Crystal  Space group  Case  Functional  Remark  Result
MoRuCo  Amm2  under biaxial strain of -0.5% in the (001) plane  MACE-MPA-0 (machine-learned potential)  -  volume 13.3 Å³/atom
TiPtSe4  P2/m  -  r2SCAN+D3(BJ)  -  density 7.057 g/cm³; mean distance to the nearest neighbour 2.530 Å; lattice constant a 5.919 Å; lattice constant b 3.640 Å; lattice constant c 6.104 Å; β of the conventional cell 91.25 °
CuAg6Bi2  P-62m  -  DFT (r2SCAN)  -  density 10.24 g/cm³; mean distance to the nearest neighbour 2.747 Å; lattice constant a 8.056 Å; lattice constant c 3.256 Å; mean distance from the Bi site to its 9 nearest neighbours 3.102 Å
Hf2MnAu9  P4/mmm  -  DFT (r2SCAN)  without LO-TO splitting  highest zone-center phonon 146 cm-1